First-principles data

Within the learned potential PET-MAD, at its own relaxed structure and not DFT's, Li3RhB2C2 (R-3m) is found to have a volume in a learned potential, at its own relaxed structure of 8.88 Å³ per atom, a formation energy in a learned potential, at its own relaxed structures of -0.389 eV per atom and an energy above rivals in a learned potential, at its own relaxed structures of 21 meV per atom.
Within r²SCAN+U, averaged at 300 K, LiFeO2 (lithium iron dioxide) (Fd-3m) is found to have a mean hole mass of 2.92 mₑ.